Simulation summary

| crystal | system | theory | remark | result |
|---|---|---|---|---|
| amorphous HfO₂ film surface with an areal OH density of 6.7/nm² | reaction [C8H17S]* + HfCp(NMe2)3 → NMe2* + [C8H17S]Hf(C5H5)(NMe2)2 (HfCp(NMe2)3 = (cyclopentadienyl)tris(dimethylamido)hafnium) at a full inhibitor layer of 1-octanethiol (bound by OctSH + OH* → C8H17S* + H2O; 4.2 per nm²), less one molecule per cell,, A = 1.19 nm², P = 10 Pa | transition-state theory on ωB97M-V//r2SCAN+rVV10 | not checked against measurements; from a constrained structure, not a true saddle; one patch of a glass that a learned potential made; with estimated vibrations | kB T² d ln k/dT for the reaction from the adsorbed state at 250 °C 1.07 eV; log10 of the forward rate constant from the adsorbed state (s⁻¹) at 250 °C -2.2; log10 of the back-reaction rate constant in s⁻¹ at 250 °C 6.7; log10 of the reactive sticking probability at 250 °C -11.8 |
| bare copper(111) | reaction [C2H4S2]H* + HfCl4 → [C2H4S2]HfCl3* + HCl at a full inhibitor layer of 1,2-ethanedithiol (bound by ethanedithiol → C2H5S2* + ½ H2; 6.1 per nm²), less one molecule per cell,, A = 1.48 nm², P = 10 Pa | transition-state theory on r2SCAN+rVV10 | not checked against measurements; from a constrained structure, not a true saddle; the products lie above the transition state; the reference layer relaxed to a lower form; with estimated vibrations | kB T² d ln k/dT for the reaction from the adsorbed state at 250 °C 0.93 eV; log10 of the first-order pre-exponential factor for reaction of the adsorbed species in s⁻¹ at 250 °C 13.1; log10 of the forward rate constant from the adsorbed state (s⁻¹) at 250 °C 4.2; log10 of the reactive sticking probability at 250 °C -4.1 |
| bare tungsten(110) | reaction C2F3O* + H2O → C2HF3O + OH* at a full inhibitor layer of CF3COOH (bound by CF3COOH → C2OF3* + O* + ½ H2; 3.4 per nm²), A = 1.48 nm², P = 10 Pa | transition-state theory on r2SCAN+rVV10 | this method missed its lab check on layers' densities and losses | kB T² d ln k/dT for the reaction from the adsorbed state at 250 °C 0.66 eV; log10 of the first-order pre-exponential factor for reaction of the adsorbed species in s⁻¹ at 250 °C 11.5; log10 of the forward rate constant from the adsorbed state (s⁻¹) at 250 °C 5.1; log10 of the back-reaction rate constant in s⁻¹ at 250 °C 8.3; activation energy from the local Arrhenius slope for gaseous product desorption at 250 °C 1.54 eV; log10 A (s⁻¹) for desorption of the gaseous product at 250 °C 19.9 |
| pristine (100) surface of TiN | reaction Mo(CO)6 → Mo(CO)5* + CO* at a full inhibitor layer of ethanol (bound by EtOH → C2H5O* + ½ H2; 6.7 per nm²), less one molecule per cell,, A = 1.78 nm², P = 10 Pa | transition-state theory on r2SCAN+rVV10 | not checked against measurements; with estimated vibrations | kB T² d ln k/dT for the reaction from the adsorbed state at 250 °C 1.13 eV; log10 of the first-order pre-exponential factor for reaction of the adsorbed species in s⁻¹ at 250 °C 10.6; log10 of the forward rate constant from the adsorbed state (s⁻¹) at 250 °C -0.3; lg(rf / s⁻¹) per site, reverse reaction excluded, T = 250 °C -8.2 |
| amorphous SiO₂ film surface with an areal OH density of 4.1/nm² | reaction C8H18O3P* + H2 → OctPO3H2 + H* at a full inhibitor layer of octylphosphonic acid (bound by OctPO3H2 + OH* → PC8H18O3* + H2O; 4.1 per nm²), A = 1.45 nm², P = 10 Pa | transition-state theory on ωB97M-V//r2SCAN+rVV10 | r2SCAN+rVV10 missed its lab check on layers' densities and losses; one patch of a glass that a learned potential made; the reference surface relaxed to a lower form; the slab has a lower form | kB T² d ln k/dT for the reaction from the adsorbed state at 250 °C 1.82 eV; log10 of the forward rate constant from the adsorbed state (s⁻¹) at 250 °C -6.1; log10 of the back-reaction rate constant in s⁻¹ at 250 °C 6.0; activation energy from the local Arrhenius slope for gaseous product desorption at 250 °C 1.36 eV; log10 k in s⁻¹ for the product desorption step at 250 °C 8.4; log10 of the reactive sticking probability at 250 °C -19.6 |